Calculated properties

orthorhombic TaMg2AcN4 (space group Pmn21) by r2SCAN → a-axis electron effective mass 0.38 m0, electron effective mass along [010] 0.53 m0, electron effective mass along [001] 0.57 m0
AlLuO3 perovskite by HSE06 → theoretical direct band gap 7.76 eV, theoretical energy gap including spin-orbit interaction 7.71 eV
tetragonal CuPd6Pa (space group P4/mmm) by r2SCAN → lightness in the CIE L*a*b* color space 76, color coordinate a* 3, CIE b* -3, chroma C* 5
Cd(BH4)2 (space group P42nm) by r2SCAN with spin–orbit coupling → spin splitting ΔEVB 0.00 meV, spin-orbit-induced spin splitting in the conduction band 0.00 meV
monoclinic AgRb2SbCl6 (space group P21/c) by r2SCAN+rVV10 → Rb 4p electron count per atom (filled states) 6.0, rubidium 4p band centre (filled states only, valence band top at zero) -10.41 eV, Ag 4d electron count per atom (filled states) 9.9, silver 4d band centre (filled states only, valence band top at zero) -2.68 eV, Sb 5s electron count per atom (filled states) 1.9, antimony 5s band centre (filled states only, valence band top at zero) -7.95 eV
hexagonal Hf3InN2 (space group P63/mmc) by r2SCAN → plasma energy ħω_p 2.96 eV, rms Fermi velocity ⟨v_F²⟩^(1/2) 3.61 ×10⁵ m/s, ρλ 21.8 ×10⁻¹⁶ Ω m², lowest plasma frequency ωp 2.78 eV, ħω_p (max) 3.05 eV, ρλ product along the best axis 20.5 ×10⁻¹⁶ Ω m²
tetragonal Ga2Zn2Sr (space group I4/mmm) by r2SCAN → mean atoms-in-molecules (AIM) basin volume for Sr 19.1 Å3, mean atoms-in-molecules (AIM) basin volume for Zn 19.8 Å3, mean atoms-in-molecules (AIM) basin volume for Ga 21.1 Å3
LaCuMnSe3 (space group P21/m) by r2SCAN → incompressibility 59 GPa